First-principles data

At the r2SCAN level, an O atom (bonded to 2 In, 1 Ga and 1 Zn at 1.86 to 2.23 Å) in InGaZnO$_4$ in a low-density amorphous state at 5.53 g/cm³ (defect-free, melt-quenched sample 4) (remark: such values missed their lab check; a learned potential made the glass) shows a ¹⁷O quadrupolar coupling constant C_Q of -2.39 MHz and an EFG tensor asymmetry of 0.27.